DFT results

According to r2SCAN, a neutral Ti vacancy in Bi12TiO20 (I23) (Ti-rich) has a defect formation enthalpy ΔHf of 11.68 eV.
According to r2SCAN, a neutral v_Cd center in CdZn3O4 (No. 156) (at the Cd-rich extreme) has a defect formation enthalpy ΔHf of 4.61 eV.
At the r2SCAN+U level, a neutral v_Fe center in BaFe4O7 (No. 176) (4e (0, 0, 0.12), Fe-rich environment) shows a defect formation enthalpy ΔHf of 6.84 eV.
At the r2SCAN+rVV10 level, a neutral In vacancy in InSiTe3 (P-31m) (In-rich) shows a defect formation enthalpy ΔHf of 3.08 eV.
At the r2SCAN level, a neutral v_O center in ZrOS (No. 198) (at the O-rich extreme) shows a defect formation enthalpy ΔHf of 5.92 eV.
According to r2SCAN+rVV10, a neutral v_Mg center in MgCd4S5 (No. 160) (at the Mg-rich extreme) has a defect formation enthalpy ΔHf of 6.18 eV.
At the r2SCAN level, a neutral O vacancy in La6BiO12 (R-3) (site 18f at 0.04 0.23 0.4, O-rich) shows a defect formation enthalpy ΔHf of -0.24 eV.
According to r2SCAN, a neutral v_Zr center in ZrFe6Ge4 (No. 166) (at the Zr-rich extreme) has a defect formation enthalpy ΔHf of 2.41 eV.
At the r2SCAN level, a neutral v_Si center in Ca14Si19 (No. 167) (Si-rich growth conditions, 12c site at fractional coordinates (0, 0, 0.15)) shows a defect formation enthalpy ΔHf of 0.96 eV.
According to r2SCAN, a neutral v_Nb center in fergusonite YNbO4 (at the Nb-rich extreme) (remark: ends as O on Nb's site beside a vacancy of O) has a defect formation enthalpy ΔHf of 14.18 eV.
According to r2SCAN, a neutral Zn vacancy in LiPmSmZn (P4mm) (Zn-rich) has a defect formation enthalpy ΔHf of 1.76 eV.
At the r2SCAN level, a neutral Va_W center in V2WO8 (No. 8) (at the W-rich extreme) shows a defect formation enthalpy ΔHf of 13.39 eV.
At the r2SCAN+U level, a neutral F vacancy in FeSbO2F2 (C2/c) (F-rich) shows a defect formation enthalpy ΔHf of 4.28 eV.
According to r2SCAN, a neutral Sc vacancy in Sc2GaN (R-3m) (Sc-rich) has a defect formation enthalpy ΔHf of 3.66 eV.
According to r2SCAN+rVV10, a neutral Ga vacancy in β-GaSe (P63/mmc) (Ga-rich) has a defect formation enthalpy ΔHf of 2.58 eV.
At the r2SCAN level, a neutral Ag vacancy in Ag3AsS3 (R3c) (Ag-rich) shows a defect formation enthalpy ΔHf of 0.31 eV.
According to r2SCAN, a neutral v_O center in pyrochlore Gd2Sn2O7 (48f position, fractional coordinates 0.41, 0.12, 0.12, oxygen-rich environment) has a defect formation enthalpy ΔHf of 4.38 eV.
At the r2SCAN level, a neutral v_Y center in primitive tetragonal YRh4B4 (at the Y-rich extreme) shows a defect formation enthalpy ΔHf of 4.30 eV.
At the r2SCAN level, a neutral v_Ba center in Ba2GaTaO6 (No. 225) (at the Ba-rich extreme) shows a defect formation enthalpy ΔHf of 9.79 eV.
According to r2SCAN, a neutral v_Cu center in black dioptase (CuSiO3) (at the Cu-rich extreme) has a defect formation enthalpy ΔHf of 3.81 eV.
At the r2SCAN level, a neutral v_Ti center in TiRu3O8 (No. 71) (at the Ti-rich extreme) shows a defect formation enthalpy ΔHf of 9.74 eV.
According to r2SCAN, a neutral v_Si center in Ge5Si11 (No. 1) (under Si-rich growth conditions, 1a site at x = 0.37, y = 0.29, z = 0.87) (remark: ends as Ge on Si's site beside a vacancy of Ge) has a defect formation enthalpy ΔHf of 3.26 eV.
According to r2SCAN, a neutral v_Ge center in YPdGe (No. 44) (4d site (0, 0.09, 0.7), under Ge-rich conditions) has a defect formation enthalpy ΔHf of 2.58 eV.
According to r2SCAN, a neutral v_Rh center in L12 TiRh3 (at the Rh-rich extreme) has a defect formation enthalpy ΔHf of 2.62 eV.